Calculated properties

Task: estimate the r²SCAN result for CoPd2CuGe2 (C2/m).
Answer: computed electronic band gap 0.0 eV

Task: estimate the r²SCAN result for Ti₂Pt₃Ag (No. 47).
Answer: formation enthalpy -0.8 eV/atom